In5As3S3 (Pmm2)
functional: DFT-HSE06
theoretical energy band gap: 1.00 eV

Rh6VO24P5 (C2)
functional: DFT-r2SCAN
theoretical energy band gap: 1.47 eV